Calculated properties

[r2SCAN-D4/SMD//B3LYP-D4 with no outer waters] ligand-exchange equilibrium [Cr(H2O)6]³⁺ + C5H7O2⁻ ⇄ [Cr(C5H7O2)(H2O)4]²⁺ + 2 H2O in aqueous medium, ligand, in any protonation state: acetylacetonate (remark: the same calculation in ωB97M-V/SMD missed its lab check; the method's mean absolute error on like measurements is 8.8 log units): common logarithm of the equilibrium binding constant at 25 °C = 28.4
[LC-ωPBE-D3(BJ)/SMD//B3LYP-D4 with no outer waters] reaction of aqueous [Sn(H2O)5]2+ with F- to form [SnF(H2O)3]+ and 2 H2O (remark: the same calculation in ωB97M-V/SMD missed its lab check; the method's mean absolute error on like measurements is 8.8 log units): common logarithm of the equilibrium binding constant at 25 °C = 22.6
[LC-ωPBE-D3(BJ)/SMD//B3LYP-D4 with no outer waters] ligand substitution [Ru(H2O)6]²⁺ + C3H3N2⁻ ⇄ [Ru(C3H4N2)(OH)(H2O)4]⁺ + H2O in aqueous medium, ligand, in any protonation state: imidazole (remark: the same calculation in ωB97M-V/SMD missed its lab check; the method's mean absolute error on like measurements is 8.8 log units): common logarithm of the equilibrium binding constant at 25 °C = 19.2
[PBE0-D3(BJ)/SMD//B3LYP-D4 with no outer waters] the aqueous equilibrium [Cu(H2O)4]⁺ + C6H12NO4⁻ ⇌ [Cu(C6H12NO4)(H2O)] + 3 H2O, ligand, in any protonation state: bicinate (remark: the same calculation in ωB97M-V/SMD missed its lab check; the method's mean absolute error on like measurements is 8.8 log units): common logarithm of the equilibrium binding constant at 25 °C = 10.9
[PBE0-D3(BJ)/SMD//B3LYP-D4 with 12 explicit outer waters] reaction [In(H2O)6]³⁺ + Br⁻ ⇌ [InBr(H2O)5]²⁺ + H2O in aqueous solution (remark: the same calculation in ωB97M-V/SMD missed its lab check; the method's mean absolute error on like measurements is 2.2 log units): common logarithm of the equilibrium binding constant at 25 °C = 2.5
[PBE0-D3(BJ)/SMD//B3LYP-D4 with 12 explicit outer waters] reaction of [Co(H2O)6]³⁺ with C2H3O2⁻ in water to give [Co(C2H3O2)(H2O)5]²⁺ and H2O, ligand, in any protonation state: acetate (remark: the same calculation in ωB97M-V/SMD missed its lab check; the method's mean absolute error on like measurements is 2.2 log units): common logarithm of the equilibrium binding constant at 25 °C = 5.3
[LC-ωPBE-D3(BJ)/SMD//B3LYP-D4 with no outer waters] conversion of aqueous [Ni(HO2)(H2O)5]⁺ and HO2⁻ into dissolved [Ni(HO2)2(H2O)4] plus H2O, ligand, in any protonation state: peroxide (remark: the same calculation in ωB97M-V/SMD missed its lab check; the method's mean absolute error on like measurements is 8.8 log units): common logarithm of the equilibrium binding constant at 25 °C = 7.3
[r2SCAN-D4/SMD//B3LYP-D4 with 12 explicit outer waters] the aqueous equilibrium [Al(H2O)6]³⁺ + C7H4O3²⁻ ⇌ [Al(C7H4O3)(H2O)4]⁺ + 2 H2O, ligand, in any protonation state: salicylate (remark: the same calculation in ωB97M-V/SMD missed its lab check; the method's mean absolute error on like measurements is 1.9 log units): common logarithm of the equilibrium binding constant at 25 °C = 15.6